First-principles data

## RuCp2 adsorbed on bare C54-TiSi2(001), molecular adsorption, coverage 0.64 nm⁻²
r2SCAN+rVV10 results
remark: partly dissociated, with a bond stretched by over 18%; the thin slab distorts; the surface is metastable, as it has a lower form
shortest bond from adsorbate Ru to surface Ti: 2.82 Å
shortest bond from adsorbate C to surface Ti: 2.39 Å
shortest bond from adsorbate Ru to surface Si: 2.34 Å
shortest bond from adsorbate H to surface Ti: 1.90 Å
largest change in Ru-C bond length on adsorption: 1.819 Å
largest change in C-C bond length on adsorption: -0.071 Å

## Ru(EtCp)2 adsorbed on TiN(111), with a full layer of O in the places of the next N, coverage 0.68 per nm², intact
rev-vdW-DF2 results
remark: an idealized termination; a bond of the surface opens
shortest bond from adsorbate Ru to surface Ti: 2.79 Å